Computed values

monoclinic Ga2O3, Ca at the Ga position next to In at the Ga position (Ca_Ga–In_Ga), charge -1, on the Ga site with 6 O at 1.94 to 2.07 Å, atom: In with 6 O at 2.08 to 2.22 Å, part of the defect
functional: r²SCAN ΔSCF
remark: such values missed their lab check, which had only other elements
In 3d binding energy minus that of indium substituting for gallium in charge state 0: -0.41 eV
initial-state In 3d binding-energy shift with respect to the In_Ga defect with charge 0: -0.41 eV
In 3d XPS shift due to final-state effects (referenced to indium substituting for gallium in the 0 charge state): 0.00 eV

amorphous Al2O3/amorphous InGa3Zn2O8 heterostructure, In atom (bonded to 6 O at 2.07 to 2.43 Å; bonded to the added O; 5.6 Å into the amorphous InGa3Zn2O8 from the other interface) at interstitial O (charge 0; 6.4 Å into the amorphous InGa3Zn2O8 from the interface) in a stack
functional: HSE06 ΔSCF
remark: atoms' shifts narrowly missed their lab check; one small model of the interface; includes a wider rearrangement of the stack; atoms move off their sites
defect-induced shift in the In 3d binding energy of the same atom: 0.12 eV

amorphous In2O3, In atom (with a share of the trapped electrons; neighbours O at 2.12, 2.17 and 2.19 Å; nearest metal In at 3.19 Å; 2.94 Å from the defect) at interstitial H (charge -1; as a hydroxyl; nearest metals In at 2.6 Å, In at 2.7 Å, In at 2.7 Å, In at 2.9 Å and In at 3.5 Å)
functional: LAK ΔSCF on r²SCAN geometries
remark: not checked against measurements; a learned potential made the glass; it may ionize in a larger cell; metals trap two of the electrons, and in HSE06 such forms are almost never as stable as charge +1; includes a lasting rearrangement of the glass; without the cell's charged background, about 0.2 eV higher per unit of positive charge
In 3d XPS binding energy shift vs. the mean over In atoms in the defect-free film: -0.61 eV

amorphous Al2O3/amorphous InGaZnO4 heterostructure, In atom (bonded to 5 O at 2.04 to 2.46 Å; 2.9 Å from the defect's centre; 1.0 Å into the amorphous InGaZnO4 from the interface) at an O vacancy with added H (charge +3; 1.6 Å into the amorphous InGaZnO4 from the interface) in a stack
functional: r²SCAN ΔSCF on HSE06 geometries
remark: atoms' shifts narrowly missed their lab check; one small model of the interface; includes a wider rearrangement of the stack; an unsure alignment; atoms move off their sites; the passivant doesn't stay bonded at the defect
core-level shift (CLS) of In 3d from its mean binding energy inside the pristine (defect-free) amorphous InGaZnO4: 1.23 eV

model 2 of the amorphous SiO2/amorphous InGaZnO4 heterostructure, In atom (bonded to 6 O at 2.11 to 2.48 Å; 3.6 Å from the defect's centre; 0.3 Å into the amorphous InGaZnO4 from the interface) at an O vacancy with added H (charge +3; 0.6 Å into the amorphous InGaZnO4 from the interface) in a stack
functional: HSE06 ΔSCF
remark: atoms' shifts narrowly missed their lab check; one small model of the interface; includes a wider rearrangement of the stack; atoms move off their sites; the passivant doesn't stay bonded at the defect
core-level shift (CLS) of In 3d from its mean binding energy inside the pristine (defect-free) amorphous InGaZnO4: 1.42 eV